formula	system	theory	remark	binding energy (positive if bound) relative to 2 separate atoms of interstitial F 5.4 Å into the amorphous Al2O3 (Fermi level at the VBM of GaAs) [eV]	binding energy (positive if bound) relative to 2 separate atoms of interstitial F 5.4 Å into the amorphous Al2O3 (Fermi level at mid-gap of GaAs) [eV]	binding energy (positive if bound) relative to 2 separate atoms of interstitial F 5.4 Å into the amorphous Al2O3 (Fermi level at the CBM of GaAs) [eV]
an O vacancy with added 2 F near the interface of Al2O3 on As-terminated GaAs(001)	1.8 Å into the amorphous Al2O3 from interface 1, the upper As-terminated (001) face of GaAs against Al2O3	r²SCAN	one site in one model; not checked against measurements	2.71	1.86	1.01